Q: What does ωB97X-D3(BJ) give for the gas-phase protolysis GeCl3I + HI → GeCl2I2 + HCl?
A: The Ge-I distance (new bond in the first product) is 2.45 Å, the Ge-I Mayer bond order (new bond in the first product) is 1.09, the Hirshfeld charge on the Ge in the first product is 0.31 e, the H-Cl distance (new bond in the second product) is 1.28 Å and the H-Cl Mayer bond order (new bond in the second product) is 0.99.

Q: What does ωB97X-D3(BJ) give for the gas-phase reaction GeH3I + HI → GeH2I2 + H2?
A: The Ge-I distance (new bond in the first product) is 2.48 Å, the Ge-I Mayer bond order (new bond in the first product) is 1.06, the Hirshfeld charge on the Ge in the first product is 0.26 e, the H-H distance (new bond in the second product) is 0.76 Å and the H-H Mayer bond order (new bond in the second product) is 1.00.